With HSE06, we obtain for nitrogen vacancy near the Si3N4/GaN(1-100) interface (4.1 Å into the amorphous Si3N4 from interface 2, at a site bonded to 3 Si) (remark: one site in one model; one charge is only metastable; this method missed its lab check) a +1/0 trap level above the GaN valence band edge of 3.88 eV, an E_CBM(GaN) − ε(+1/0) of -0.67 eV, a (+1/0) charge transition level above the VBM of amorphous Si3N4 of 2.94 eV, a (+1/0) charge transition level below the CBM of amorphous Si3N4 of 1.51 eV, a +1/-1 trap level above the GaN valence band edge of 3.81 eV and an E_CBM(GaN) − ε(+1/-1) of -0.60 eV.
With HISS, we obtain for a Ga vacancy with added 2 H near the interface of SiO2 on the polar faces of GaN (3.3 Å into the GaN from interface 1, the Ga face, (0001), of GaN against SiO2) (remark: one site in one model; a broken-symmetry spin state; the same calculation in HSE06 missed its lab check) a +1/0 trap level above the GaN valence band edge of 0.88 eV.
With HSE06, we obtain for an N vacancy with added 2 H near the interface of Al2O3 on GaN(0001) (0.9 Å into the GaN from interface 2, the N face, (000-1), of GaN against Al2O3) (remark: one site in one model; a metastable level; this method missed its lab check) a +3/+2 trap level above the GaN valence band edge of 2.54 eV, a +2/+1 trap level above the GaN valence band edge of 2.11 eV and a 0/-1 trap level above the GaN valence band edge of 3.06 eV.
With TASK, we obtain for nitrogen vacancy near the HfO2/GaN(0001) interface (6.2 Å into the GaN from interface 2, the N face, (000-1), of GaN against HfO2, at a site bonded to 4 Ga) (remark: one site in one model; a metastable level in HSE06; the same calculation in HSE06 missed its lab check) a +3/+2 trap level above the GaN valence band edge of 0.15 eV.
With TASK, we obtain for a Ga vacancy near the interface of pseudomorphic Al0.25Ga0.75N on GaN(0001) (4.2 Å into the Al0.25Ga0.75N from interface 1, the Ga face, (0001), of GaN against Al0.25Ga0.75N) (remark: one site in one model; one charge is only metastable; the defect moves or rebonds away from this site; the same calculation in HSE06 missed its lab check) a +4/+3 trap level above the GaN valence band edge of -0.47 eV.